Computed values

r2SCAN+rVV10 predicts that a neutral Zr-site vacancy in monoclinic ZrTeSe (P2_1/m, No. 11) has a change in total supercell magnetisation on introducing a vacancy of 0.00 μB. r2SCAN gives the (311) surface of Cu3VSe4 (P-43m) (remark: may be polar) a surface energy of 0.61 J m-2. r2SCAN+U gives orthorhombic Ni5MnO4(BO3)2 (Pmc2_1, No. 26) (remark: the magnetic order is undecided) a magnetic moment of 0.28 μB/atom. r2SCAN+rVV10 gives As2P2S7 (P21/c) a ΔH_f of -0.23 eV atom⁻¹. r2SCAN gives the (102) face of tetragonal NiPtAl2 (P4/mmm, No. 123) (spin-restricted) an electron work function of 4.83 eV. r2SCAN+rVV10 gives the (111) face of cubic Hf6Pd7Al16 (Fm-3m, No. 225) a surface energy of 1.91 J m-2. r2SCAN+rVV10 predicts that orthorhombic Sr3Au11 (Immm, No. 71) has a volume of 21.9 Å^3/atom. r2SCAN+rVV10 gives the (110) face of tetragonal RhIr4 (I4/m, No. 87) an electron work function of 4.93 eV. GW (G₀W₀@HSE06) gives sulvanite-type Cu3NbTe4 (start: HSE06) a calculated E_gap of 1.62 eV. r2SCAN predicts that the (001) surface of Ba3Al2N4 (Pnna) has a surface energy of 0.73 J m-2. r2SCAN gives cubic UPt3 (Pm-3m, No. 221) a B_0 of 200 GPa. Measurements on UPt3 (hexagonal, P63/mmc) find a bulk modulus of 208 GPa (adiabatic, approximate). diffusion Monte Carlo on cohesion (with LDA's fixed nodes) gives tetragonal ordered PtSe0.5S0.5 (P-4m2, No. 115) an E_coh (DMC) of 4.58 eV atom⁻¹.